Computed values

compound & symmetry & system & functional & remark & result \\
\hline
SiC(0001) slab & P6$_3$mc, No. 186 & 6H polytype, 30.2 Å slab, relaxed in the 1×1 cell, cut between atomic planes 1.89 Å apart, with Si outermost on one side and C on the other, on the side cut with C outermost, for the outermost C atom & r2SCAN & may depend on the slab's thickness & vertical shift from the bulk lattice site (positive towards the vacuum) -0.16 Å; lateral displacement relative to the bulk-terminated position 0.00 Å; QTAIM atomic charge -2.21 e; shortest C-Si interatomic distance 1.826 Å; atomic magnetic moment 0.43 μB \\
strontium titanium oxide (SrTiO$_3$) & Pm$\bar{3}$m, No. 221 & (110) slab, cubic perovskite structure, 16.6 Å slab, relaxed in the 1×1 cell, a cut that shares one atomic plane's atoms between the two sides, with O outermost on both sides, for the O atom 2.27 Å below the outermost atom & r2SCAN & in r2SCAN the structure is unstable, or nearly so, even before it's strained; may depend on the slab's thickness & vertical shift from the bulk lattice site (positive towards the vacuum) 0.16 Å; lateral displacement relative to the bulk-terminated position 0.25 Å; QTAIM atomic charge -1.32 e; shortest O-Ti interatomic distance 1.87 Å \\
platinum cobalt oxide (PtCoO$_2$) & R$\bar{3}$m, No. 166 & (0001) slab, delafossite structure, 17.8 Å slab, relaxed in the 1×1 cell, cut between atomic planes 2.00 Å apart, with O outermost on one side and Pt on the other, on the side cut with Pt outermost, for the outermost Pt atom & r2SCAN & r2SCAN probably overstates the clean faces' magnetism & vertical shift from the bulk lattice site (positive towards the vacuum) 0.14 Å; lateral displacement relative to the bulk-terminated position 0.01 Å; QTAIM atomic charge 0.19 e; shortest Pt-O interatomic distance 2.141 Å; atomic magnetic moment 0.95 μB \\
Ti2AlN & P63/mmc & (0001) surface, MAX-phase structure, 27.2 Å slab, relaxed in the 1×1 cell, cut between atomic planes 2.24 Å apart, with Ti outermost on one side and Al on the other, on the side cut with Ti outermost, for the outermost Ti atom & r2SCAN & r2SCAN probably overstates the clean faces' magnetism & vertical shift from the bulk lattice site (positive towards the vacuum) -0.03 Å; lateral displacement relative to the bulk-terminated position 0.00 Å; QTAIM atomic charge 1.02 e; shortest Ti-N interatomic distance 2.066 Å; atomic magnetic moment 0.43 μB \\